Calculated properties

compound & case & theory & remark & result \\
\hline
SiH2Cl2* → SiH2Cl* + Cl* elementary reaction on Si-terminated NbSi2 ((10-12) facet) with an Cl precoverage of 9.1 per nm² & slab area 1.53 × 10⁻¹⁴ cm² per cell & harmonic transition-state theory on r2SCAN+rVV10//rev-vdW-DF2 & the same calculation in rev-vdW-DF2 missed its lab check on clean surfaces' barriers; the layer has a lower arrangement that the search missed; the surface itself rearranges; counts from the reactant's rearranged layer; the top may be too high, as its layer is in a higher form than the reactant's; the search may have missed a lower arrangement of the layer; may include a further rebuilding of the surface; any barrier to entering the layer is left out; only an estimate, as no saddle converged & log10 of the probability of reaction per impinging gas molecule at 300 °C, provided the layer does not block it -19.4 \\
O diffusion along the Σ = 5 symmetrical [001] tilt boundary on the (210) plane in body-centred cubic Mo & - & DFT-PBEsol & the same calculation in r2SCAN missed its lab check; the path in the bulk is nearly flat, and its top is unsure & activation energy difference relative to bulk diffusion, along the easiest direction 0.71 eV \\
Ru(0001) covered by a quarter monolayer of hcp-hollow O in a (2×2) structure & band of the skeletal bend at N bonded to two C, Ru and Ti (mixed with the Ti-N stretch of N bonded to two C, Ru and Ti; the higher in wavenumber of 2 such; one mode per cell) at the reacting site after the step Ti(NMe2)4 → Ti(NMe2)3* + NMe2*, computational cell 1.0 nm² in area & r2SCAN+rVV10 & not checked against measurements; the product may have lower forms & I_IR per cell (E ⊥ surface) 0.1 km/mol \\
gallium(III) arsenide & (V(Ga) + Te(As)) complex, lowest-energy configuration for each charge state & DD-r2SCAN & the spin is unsure & (0/−1) charge transition level above the VBM 0.29 eV; pressure coefficient of the (0/-1) charge transition level with respect to the valence band edge -7 meV/GPa; pressure coefficient of the (0/-1) transition level relative to the conduction band, as depth below the CBM 121 meV/GPa \\